Simulation summary

BaSr2MgSi2O8 (P-3m1), K substituting for Ba (K_Ba), Δμ at the growth limit of lowest defect ΔH_f by r2SCAN with HSE06 band edges (remark: further charges may be stable) → formation energy E_f of the defect with charge 0 for a Fermi level at the top of the valence band 1.12 eV, formation energy E_f of the defect with charge -1 for a Fermi level at the top of the valence band 2.44 eV
Ca2MgAs2 (Cmc21), C substituting for As (C_As), 4a (0, 0.18, 0.75), allowed μ_i giving the lowest defect ΔH_f by r2SCAN+rVV10 with HSE06 band edges (remark: further charges may be stable) → ΔH_f (E_F = E_VBM + E_g/2) 1.73 eV
PbHf0.5Zr0.5O3 (Pbam), random solid solution by HSE06 → theoretical VBM–CBM gap 3.8 eV
FeOTe (Pmma), (010) face, FeO termination above Te by r2SCAN+rVV10 → workfunction 4.2 eV